## Zr8C3N4 (space group C2/m), neutral C-on-N antisite (site 3 of 3), 30-atom cell, from the pure elements
DFT-HSE06 results
remark: doubtful: it includes the strain energy of another functional's geometry
defect formation energy: 1.6 eV

## Mg3Pd4Al2 (space group P-3m1), Ni substituting for Pd (8-fold site), 1 in 16
DFT-HSE06 results
energy of substitution: 1.1 eV

## rhombohedral strontium calcium zinc silicide (SrCa2Zn2Si2) (space group R-3m), (11-20) slab, 8.3 Å slab
r2SCAN+SOC results
work function Φ: 3.1 eV

## orthorhombic tin aluminum oxide (SnAl4O7) (space group Pmn21), Bi on the Sn site, on 1 of 4 sublattice sites
DFT-r2SCAN results
remark: doubtful: the cell isn't fully relaxed
net magnetic moment of the simulation cell (spin only): 1 μ_B
highest spin moment of any atom: 0.182 μ_B

## monoclinic tantalum tungsten molybdenum sulfide (Ta2W2MoS10) (space group Cm), 2D sheet, 1-layer slab
HSE06+D3(BJ) results
electron affinity: 5.6 eV

## RhSn4 (space group P4/nbm), (101) surface, 8.5 Å film
r2SCAN+SOC results
D(E) averaged from about 0.2 eV below to about 0.2 eV above EF: 0.397 states/eV per atom

## CuFeSb (space group P4/nmm), (100) surface, 7.7 Å film
DFT-PBEsol results
surface energy σ: 1.3 J m-2

## La7Bi2SbN2 (space group I4/mmm), neutral La vacancy (site 3 of 3), 24-atom cell, from the pure elements
DFT-PBEsol results
defect formation energy: 1.7 eV

## rhombohedral intermetallic LaPtPdIn (space group R3m), Cd on the In site, on 1 of 8 sublattice sites
SOGGA results
remark: doubtful: it includes the strain energy of another functional's geometry
energy of substitution: 0.5 eV

## tetragonal intermetallic MnCoGa2 (space group P4/mmm)
PBEsol+DMFT results
largest long-lived d-shell local moment in the paramagnetic state: 2.786 μ_B
highest instantaneous on-site magnetic moment of the d electrons: 3.138 μ_B

## orthorhombic strontium iron oxide (Sr2FeO3) (space group Immm)
PBEsol+DMFT results
largest long-lived d-shell local moment in the paramagnetic state: 3.812 μ_B
highest instantaneous on-site magnetic moment of the d electrons: 3.857 μ_B

## rhombohedral intermetallic PtAg (space group R-3m), (0001) slab, 9.4 Å slab
r2SCAN+SOC results
D(E) averaged from about 0.2 eV below to about 0.2 eV above EF: 0.664 states/eV per atom

## chalcopyrite GaAs0.5Sb0.5, (110) slab, 4.2 Å slab
DFT-PBEsol results
calculated bandgap energy: 1.2 eV
experiment: bulk GaAs0.5Sb0.5 (alloy, F-43m): band gap = 0.81 eV

## cubic intermetallic Ti3Sn (space group Pm-3m), Hf on the Sn site, on 1 of 8 sublattice sites
DFT-HSE06 results
energy of substitution: 1.7 eV

## BaPt2As2 (space group I4/mmm), (100) surface, 8.9 Å film
DFT-PBEsol results
remark: doubtful
D(E) averaged from about 0.2 eV below to about 0.2 eV above EF: 0.500 states/eV per atom

## triclinic intermetallic Au2SnBi2 (space group P-1), Hg on the Au site (7-fold site), on 1 of 12 sublattice sites
DFT-PBEsol results
D(E) averaged from about 0.4 eV below to about 0.4 eV above EF: 0.460 states/eV per atom

## monoclinic In5GaP3As3 (space group Pm), neutral In-site vacancy (site 2 of 5), 24-atom supercell, referenced to the pure elements
TM results
remark: doubtful: it includes the strain energy of another functional's geometry
defect formation energy: 3.2 eV

## cubic intermetallic TaCo2 (space group Fd-3m)
MS-PBEl results
D(E) averaged from about 0.4 eV below to about 0.4 eV above EF: 1.093 states/eV per atom
electron spin polarization in an energy window around EF: -0.03 %
highest spin moment of any atom: 1.255 μ_B

## cubic intermetallic Mg3Ga (space group Pm-3m), (111) slab, 10.0 Å slab
DFT-HSE06 results
remark: doubtful
D(E) averaged from about 0.2 eV below to about 0.2 eV above EF: 0.287 states/eV per atom

## TaW3S3Se5 (space group Pm), neutral W vacancy (next to 1 S and 5 Se), 24-atom cell, from the pure elements
DFT (LDA) results
remark: doubtful: it includes the strain energy of another functional's geometry
defect formation energy: 4.6 eV

## tetragonal silver zinc aluminum selenide (AgZn2AlSe4) (space group I-42m), Ni on the Al site, on 1 of 5 sublattice sites
DFT-PBEsol results
remark: doubtful: the moment doesn't fit the electron count, so bands are partly filled on this k-mesh
net magnetic moment of the simulation cell (spin only): 2.478 μ_B
highest spin moment of any atom: 1.150 μ_B

## WSeTe, Ga substituting for W in a sheet, 25% Ga
PBEsol+SOC results
D(E) averaged from about 0.4 eV below to about 0.4 eV above EF: 0.427 states/eV per atom

## cubic Laves phase YbPt2, Cu on the Pt site, on 1 of 16 sublattice sites
DFT-r2SCAN results
D(E) averaged from about 0.4 eV below to about 0.4 eV above EF: 4.531 states/eV per atom

## orthorhombic yttrium scandium nitride (YScN2) (space group Pmm2), C on the N site (site 6 of 8), on 1 of 16 sublattice sites
SOGGA results
remark: doubtful
energy of substitution: 4.2 eV

## tetragonal barium manganese cobalt phosphide (BaMnCoP2) (space group I-4m2), (100) slab, 5.7 Å slab
DFT-PBEsol results
D(E) averaged from about 0.2 eV below to about 0.2 eV above EF: 0.697 states/eV per atom
electron spin polarization in an energy window around EF: -12.90 %
highest spin moment of any atom: 2.786 μ_B

## Ti2ZnN (space group P63/mmc), Pd substituting for Zn, 1 in 8
r2SCAN+rVV10 results
energy of substitution: -0.3 eV

## monoclinic intermetallic HfZr3Zn2In5 (space group Pm)
PET-OMat-S (machine-learned potential) results
vt (polycrystal): 2.426 km/s
elastic Debye temperature θD: 290.5 K

## tetragonal intermetallic Ti2CrAg (space group P4/mmm), Fe on the Cr site, 25% Fe-doped
SOGGA results
D(E) averaged from about 0.4 eV below to about 0.4 eV above EF: 0.978 states/eV per atom

## monoclinic palladium sulfide (Pd5S2) (space group C2/c), (001) slab, 10.7 Å slab
HSEsol results
work function Φ: 5.4 eV

## Sc5CoNi4 (space group P4/mmm), (110) surface, 4.4 Å film
HISS results
total magnetic moment per atom: 0.1 μ_B/atom

## tetragonal zirconium gallium silicide (Zr4GaSi) (space group I422), neutral Si-site vacancy, 24-atom supercell, referenced to the pure elements
DFT-r2SCAN results
defect formation energy: 3.6 eV

## tetragonal intermetallic BaSr2In3 (space group P4/mmm), (101) slab, 7.7 Å slab
DFT-r2SCAN results
average distance from each atom to its closest neighbor: 3.377 Å
geometric slab thickness excluding atomic radii: 6.157 Å
smallest interatomic separation: 3.085 Å